Compound & Symmetry & System & Theory & Remark & Formation energy [eV] \\
\hline
WNbS$_3$Se & Pm & neutral vacancy on the Se sublattice, 36-atom supercell, referenced to the pure elements & r2SCAN+D3(BJ)+SOC & doubtful: it includes the strain energy of another functional's geometry & 2.8 \\
Cr$_2$WTa & Fm$\bar{3}$m & neutral vacancy on the Cr sublattice, 32-atom supercell, referenced to the pure elements & PBEsol & - & 2.7 \\